orthorhombic InAlSc2N4 (Pmmm) | MACE-MPA-0+D3(BJ) (machine-learned potential) | formation energy: -1.3 eV/atom
LaPd2Ge2 (Fmmm), under +1.6% of biaxial strain in the (110) plane (on the ordered crystal's own axes) | DFT (PBE) | DOS within ~0.4 eV of EF: 0.608 states/eV per atom
orthorhombic W3GeSi5 (Fmm2) | DFT (PBEsol) | formation energy: -0.4 eV/atom
orthorhombic Sn3SbAs2 (Immm) | DFT (PBE) | theoretical band gap: 0.0 eV
orthorhombic indium monosulfide(010) surface (Pnnm), 16.0 Å thin film | DFT (PBE) | avg. NN distance rNN: 2.568 Å | z_max − z_min of the slab's atomic positions: 13.25 Å | minimum nearest-neighbour distance: 2.550 Å
tetragonal NbMnO4(100) surface (I-4m2), 7.9 Å thin film | DFT (PBE) | net magnetization: 0.7 μB per atom
rhombohedral NbTaLi2O6 (R3) | DFT (PBE) | incompressibility: 111 GPa
rhombohedral Cd2SeTe (R3m), I_{Te}, -1.2% equibiaxial strain in (0001) ∥ cubic {111}, replacing 1 in every 7 | DFT (LDA) (remark: doubtful: it includes the strain energy of another functional's geometry) | substitution energy: 0.1 eV